formula & case & method & remark & log10 k$_{HPL}$ at 100 °C (k in cm³/molecule/s) & log10 k$_{HPL}$ at 200 °C (k in cm³/molecule/s) & log10 k$_{HPL}$ at 300 °C (k in cm³/molecule/s) & log10 k$_{HPL}$ at 400 °C (k in cm³/molecule/s) \\
\hline
gas-phase reaction Rh(CH$_{2}$CHCH$_{2}$)$_{3}$ + HCl → Rh(CH$_{2}$CHCH$_{2}$)$_{2}$Cl + CH$_{3}$CHCH$_{2}$ & - & transition-state theory with Eckart tunneling on r²SCAN-D4//ωB97X-D3(BJ) & the same calculation in ωB97M-V missed its lab check on rates & -16.3 & -15.7 & -15.4 & -15.1 \\
the gas-phase reaction MoO2Br2 + SiH3NHSiH3 → MoO2(N(SiH3)2)Br + HBr & second reactant: a molecular model of an imide bridge; surface modeled: silicon nitride & transition-state theory with Eckart tunneling on CCSD(T)//ωB97X-D3(BJ) & not checked against measurements; its basis overbinds saddles with such heavy atoms, so the barrier is probably too low & -24.7 & -22.7 & -21.4 & -20.5 \\
the gas-phase protolysis Ga(CH3)3 + CH3OH → Ga(CH3O)(CH3)2 + CH4 & - & transition-state theory with Eckart tunneling on PW6B95-D3(BJ)//ωB97X-D3(BJ) & the same calculation in ωB97M-V missed its lab check on rates & -19.0 & -18.0 & -17.3 & -16.7 \\
ligand redistribution Ir(CH$_{2}$CHCH$_{2}$)(CO)$_{3}$(g) + Si$_{2}$H$_{6}$(g) → IrH(CO)$_{3}$(g) + CH$_{2}$CHCH$_{2}$SiH$_{2}$SiH$_{3}$(g) & - & transition-state theory with Eckart tunneling on PBE0-D3(BJ)//ωB97X-D3(BJ) & not checked against measurements; part of the path wasn't followed, so the barrier may be higher; one step's saddle wasn't found in DFT & -27.0 & -24.4 & -22.7 & -21.4 \\